Calculated properties

When the second transition state in the aqueous cleavage of the Y-O bond of YCl2(H2O)-OY(OH)2(H2O) (a cluster model of Y2O3) by HCl (3 further explicit waters, etchant at 1 mol/L, its parts already together, a path on which the metal first binds the new group; at this point: Y-O breaks) is calculated with B3LYP-D4/C-PCM, the Y(central)–O(leaving) bond length is 3.178 Å and the magnitude of the imaginary wavenumber is 99 cm^-1.